Simulation summary

Q: What does PET-MAD-S 1.6 (machine-learned potential) give for ordered AlP₀.₂As₀.₈ (No. 8)?
A: The K_0 is 70 GPa.

Task: estimate the LDA result for ordered Ge₀.₅Si₀.₅O₂ (No. 20).
Answer: K_0 21 GPa

Task: estimate the PET-OMat-S (machine-learned potential) result for Cu1 Pd2 Rh3 (No. 189).
Answer: K_0 196 GPa

Task: estimate the RPBE+D3 result for cubic SrSnO3 (Pm-3m).
Answer: K_0 134 GPa